Calculated properties

α-boron in R-3m, at 2.5 GPa by PET-OMAD-S (machine-learned potential) (remark: without LO-TO splitting) → top zone-centre optical mode 1158 cm^-1